DFT results

At the DFT-PBE level, orthorhombic TaNbAsP in Imm2 shows a volume of 16.8 Å³/atom. At the DFT-PBE level, Cd2HgTe3 in I-4m2 shows a lattice constant a of 4.701 Å, a lattice constant c of 19.81 Å, a density of 6.133 g/cm³, a mean distance to the nearest neighbour of 2.869 Å and a shortest distance between two atoms of 2.867 Å. According to optB88-vdW, a neutral Se antisite on the Pd site (site 1 of 2) in monoclinic PdSeS in P2_1/c (supercell size: 24 atoms, reference: pure elements) (remark: doubtful: it includes the strain energy of another functional's geometry) has a formation energy of 1.44 eV. According to PBE0, trigonal ScAlN2 in P-3m1 has a computed widest gap near the Fermi level of 2.045 eV and a computed gap between filled and empty levels of 2.045 eV. At the DFT-PBEsol level, a (100) slab of tetragonal InGa2PSb2 in I-4m2 (t_film = 4.3 Å) shows a surface energy of 0.44 J/m2. According to DFT-PBEsol, trigonal Hf3Zr3O2 in P321 has a volume of 17.0 Å³/atom. According to DFT-PBEsol, ScAlPb4Nb2O12 in Amm2 (remark: doubtful: it includes the strain energy of another functional's geometry) has a formation energy of -2.32 eV/atom. At the DFT-PBE level, Li2AsPSe4 in P1 shows a density of 4.037 g/cm³, a mean distance to the nearest neighbour of 2.432 Å, a lattice constant a of 5.580 Å, a lattice constant b of 5.594 Å, a lattice constant c of 6.765 Å and a mean distance from As to its 3 nearest neighbours of 2.470 Å. At the r²SCAN+rVV10 level, a (100) slab of tetragonal Al5N3As2 in I-4m2 (t_film = 7.1 Å) shows an electron affinity of 3.71 eV. At the DFT-r2SCAN level, a Pb-for-Ta substitution in AlB2-type tantalum diboride (1/8 substitution) shows a density of states within about 0.4 eV of the Fermi level of 0.347 states/eV per atom. According to PET-OMAD-S+D3(BJ) (machine-learned potential), a Te-for-Se substitution in rhombohedral CdZnSSe in R3m (1/7 substitution) has a substitution energy of 0.55 eV. According to DFT-r2SCAN, the (010) surface of Ti3CrCN3 in Cm (4.5 Å film) (remark: doubtful) has a work function of 3.76 eV. According to DFT (LDA), a (010) slab of orthorhombic magnesium silicon nitride (t_film = 16.2 Å) (remark: doubtful: the k-points may have missed a band edge, or a crossing of bands) has an ionization potential of 5.91 eV. At the rVV10 level, S substituting for Se in 2H-WSe2 in P63/mmc (1 in 16) (remark: doubtful: it includes the strain energy of another functional's geometry) shows a substitution energy of -0.66 eV. According to DFT (LDA), a (110) film of AlAs (about 12 Å thick, with Sb for the outermost As) has an ionization potential of 4.79 eV. According to DFT-PBE, a vanadium-for-W substitution in tetragonal WMoO6 in P4cc (1/4 substitution) (remark: doubtful) has a net spin moment of the cell of 0.000 μB and a largest spin moment on one atom of 0.000 μB. According to MACE-MPA-0 (machine-learned potential), monoclinic Nb2ZrTiO8 in Pm has an elastic Debye temperature of 476.4 K. At the PBE+rVV10L level, Pd in Fm-3m (remark: doubtful: the average over energy may be far from the value at the Fermi level itself, and can even change the other way) shows a density of states within about 0.2 eV of the Fermi level of 2.134 states/eV per atom. According to SevenNet-0 (machine-learned potential), SnSi3O8 in P2/m has a volume of 9.1 Å³/atom. At the DFT-r2SCAN level, a neutral Si vacancy in TiSi in Cmmm (32-atom cell, Ti-rich) shows a formation energy of 0.88 eV. According to HSEsol, a 2D sheet of Hf6Te5SeS6 has an ionization potential of 5.70 eV. At the DFT-PBEsol level, orthorhombic ScAl2N3 in Cmc2_1 shows a mean distance from Sc to its 4 nearest neighbours of 2.110 Å. At the DFT-PBE level, tetragonal ZrGa3 in I4/mmm shows a computed band gap of 0.00 eV. At the DFT-PBE level, a (100) slab of epsilon-Ag3Sn in Pmmn (t_film = 7.3 Å) shows a surface energy of 0.58 J/m2. At the DFT-PBE level, a (100) slab of orthorhombic Ir2Co in Immm (t_film = 4.0 Å) (remark: doubtful) shows a magnetic moment of 0.67 μB/atom. At the DFT-r2SCAN level, trigonal VSi2 (vanadium disilicide) in P3_112 shows a density of states within about 0.4 eV of the Fermi level of 0.437 states/eV per atom. According to DFT-PBEsol, a Mn-for-Zn substitution (site 2 of 2) in orthorhombic MgCdZn4O6 in Pmm2 (1/8 substitution) has a computed widest gap near the Fermi level of 0.275 eV and a computed gap between filled and empty levels of 0.000 eV. At the DFT-PBE level, a (001) slab of anatase hafnia (t_film = 7.9 Å) shows an electron affinity of 2.24 eV. In the lab, HfO2 (phase not stated) shows an electron affinity of 2.7 eV. According to DFT-PBEsol, a Sb-for-Ni substitution in tetragonal NiCr2O4 (nickel chromite) in I4_1/amd (1/4 substitution) has a substitution energy of 1.08 eV. At the DFT-PBEsol level, the (111) surface of cubic Ag2O in Pn-3m (10.9 Å film) shows an ionization potential of 5.03 eV. At the MACE-MPA-0+D3(BJ) (machine-learned potential) level, B4PN3 in P-43m shows a formation energy of -0.60 eV/atom. According to SevenNet-0 (machine-learned potential), a neutral vacancy on the F sublattice in rhombohedral AgHF2 (silver bifluoride) in R-3m (supercell size: 52 atoms, reference: pure elements) has a formation energy of 3.12 eV.